Simulation summary

With r2SCAN meta-GGA, we obtain for an In atom (bonded to 5 O; to 6 O without the defect; 2.61 Å from the defect) at interstitial H (charge -1; as a hydroxyl; nearest metals Zn at 2.5 Å, In at 2.6 Å, Zn at 2.6 Å, In at 3.0 Å and Zn at 3.0 Å) in amorphous InGaZnO4 of low density (4.75 g/cm³) (remark: not checked against measurements; a learned potential made the glass; it may ionize in a larger cell; metals trap two of the electrons, and in HSE06 such forms are almost never as stable as charge +1; without the cell's charged background, about 0.2 eV higher per unit of positive charge; with the core hole its sign may differ) a ΔEB(In 1s, initial state) with respect to the pristine-film In average of 0.42 eV and an In 1s binding energy shift in the initial-state approximation, relative to the same atom without the defect of 0.14 eV.